With r2SCAN, we obtain for the (110) facet of AgBiSF$_2$ (space group Cmcm) (slab thickness = 11.0 Å) (remark: doubtful: the cells may differ in a second way, such as a distortion that only some of them made, so their differences needn't come from the stated change) a γ$_{surf}$ of 0.23 J m-2.

With r2SCAN, we obtain for a neutral chlorine vacancy (5-fold site) in Cs$_2$InCl$_5$ (space group I4mm) (32-atom simulation cell) a total spin moment m$_s$ of the cell of 0.998 μB and a largest local magnetic moment (spin contribution) of 0.318 μB.

With HSE06, we obtain for a neutral interstitial helium atom in Cs$_2$LiMnH$_6$ (space group P$\bar{3}$) (vs. pure elements, 30 atoms/cell) (remark: doubtful: it includes the strain energy of another functional's geometry) a ΔE$_f$ of 0.41 eV.

With PBEsol, we obtain for Mg$_3$Hg$_2$Se$_5$ (space group I$\bar{4}$m2) a Debye temperature Θ$_D$ from the average sound velocity of 184.7 K.

With r2SCAN, we obtain for TiVO4 (space group P-1) an a-axis length of 3.728 angstrom, a length of lattice vector b of 6.359 angstrom and a unit cell dimension c of 6.458 angstrom.

Calculations on the (110) surface of Ru2RhNi2Al5 (space group P4mm) (8.4 Å film) with vdW-DF-C09 yield a vacuum work function of 4.75 eV.

With r²SCAN+SOC, we obtain for MgNb$_2$Ir$_2$ (space group P4/mbm) a density of states within about 0.4 eV of the Fermi energy of 0.589 states/eV per atom.

With PBEsol, we obtain for the (10$\bar{1}$0) facet of MnIr$_3$Al$_2$ (space group P$\bar{3}$m1) (slab thickness = 3.7 Å) a γ$_{surf}$ of 2.75 J m-2.

With HSE06, we obtain for a neutral oxygen vacancy (site 1 of 2) in K$_2$AuAgO$_4$ (space group Amm2) (vs. pure elements, 32 atoms/cell) a ΔE$_f$ of 1.59 eV.

With rev-vdW-DF2, we obtain for a 2D form of Nb$_2$MoSe$_6$ (space group C2/m) (2-layer-thick film) a density of states within about 0.2 eV of the Fermi energy of 0.299 states/eV per atom.

With PBEsol, we obtain for the (11$\bar{2}$0) facet of Pb$_4$SnS$_5$ (space group R$\bar{3}$m) (slab thickness = 4.2 Å) a conduction band minimum below the vacuum level of 3.18 eV.

With PBEsol, we obtain for Bi$_3$TaO$_7$ (space group C222$_1$) a calculated largest spacing between adjacent energy levels near the Fermi level of 2.317 eV and a calculated HOMO-LUMO energy gap ΔE$_{HL}$ of 2.317 eV.

Calculations on a 2D form of Sn$_2$S$_3$Se (space group C2/m) (2-layer-thick film) with LDA yield a conduction band minimum below the vacuum level of 5.35 eV.

Calculations on the (10$\bar{1}$0) facet of HfCoAl (space group P$\bar{6}$2m) (slab thickness = 17.7 Å) with r²SCAN+rVV10 yield a vacuum work function of 4.14 eV.

With PBEsol, we obtain for SnGeSi2O8 (space group P1) (remark: doubtful) a m$_h$* (harmonic average over directions) of 3.124 m_0.

Calculations on niobium at the titanium position in MgTiFe$_4$ (space group F$\bar{4}$3m) (1/4 substitution) with optB88-vdW (remark: doubtful) yield a density of states within about 0.4 eV of the Fermi energy of 0.855 states/eV per atom, a spin polarization near E$_F$ of -1.14 %, a total spin moment m$_s$ of the cell of 23.47 μB and a largest local magnetic moment (spin contribution) of 1.772 μB.